First-principles data

bare Cu(110) substrate, ordered monolayer of the amine C10H6F17N (R-NH2 → RNH2*, R = 1H,1H,2H,2H-perfluorodecyl), areal density 3.72 nm⁻², 2-molecule supercell by optB88-vdW on rev-vdW-DF2 geometries (remark: not checked against measurements; a thicker slab binds a little more weakly) → energy of reaction per attached molecule starting from the unfunctionalised substrate and the gas (negative if downhill) -2.07 eV
amorphous Ga-Zn-O with Ga:Zn = 5:1, Ga atom (bonded to 4 O; 3.79 Å from the defect) at an O vacancy holding one H (charge +1; as H on metal; the missing O was bonded to 3 Ga; nearest metals Ga at 1.6 Å, Ga at 2.0 Å, Ga at 3.0 Å, Ga at 3.1 Å and Zn at 3.3 Å) by r²SCAN (remark: not checked against measurements; a learned potential made the glass; includes a lasting rearrangement of the glass; without the cell's charged background, about 0.2 eV higher per unit of positive charge; with the core hole its sign may differ) → initial-state gallium 1s core-electron binding energy minus its mean value in the film without defects -0.05 eV, initial-state chemical shift of the Ga 1s XPS binding energy from the same atom's defect-free value -0.46 eV
F⁻-mediated splitting of Sc(OH)F(H₂O)-OSc(OH)₂(H₂O) (Sc₂O₃ model cluster) at its Sc–O bond under aqueous conditions, 3 addl. explicit H2O, 1 M etchant, alt. path (not lowest found), ligand association at the metal first by PBE0-D3(BJ)/SMD//B3LYP-D4 (remark: this method missed its lab check; the metal has fewer neighbors than in many solids, so may react far more easily than its film; the metal may hold too few waters; ωB97M-V's barriers on metals are below measured ones; forms with a further bridge, which can be much lower, were left out) → Gibbs free energy barrier at 25 °C (largest rise from the reactants or any preceding minimum) 39.8 kJ/mol
Mo2N (I41/amd), Cr migration by the interstitial mechanism by r²SCAN → Bader charge on Cr at the saddle point 0.16 e, μ(Cr) at the transition state 0 μ_B, relaxation volume at the saddle point 15.1 Å³, minimum Cr-N distance at the transition state 2.13 Å, minimum Cr-Mo distance at the transition state 2.20 Å